DFT results

scalar-relativistic r2SCAN run on single gas-phase pair of neutral Na and Cr atoms, lowest electronic state found, the interaction energy over the bare nuclei's repulsion (remark: not checked against measurements) finished: screening function (1 Å apart) = 0.0150, screening function (1.1 Å apart) = 0.0108, screening function (1.2 Å apart) = 0.00778, screening function (1.3 Å apart) = 0.00553, screening function (1.4 Å apart) = 0.00397, screening function (1.5 Å apart) = 0.00289